Calculated properties

Compound; Space group; System; Method; Result
ordered LaAs₀.₈Sb₀.₂; Immm; -; BEEF-vdW; DOS near E_F (about ±0.4 eV) 0.169 states/eV per atom
C₃Ta₅V; P3m1; neutral vacant Ta site (site 3 of 5), 36-atom host supercell, chemical potentials taken from the elemental phases; PBEsol; E_form 5.17 eV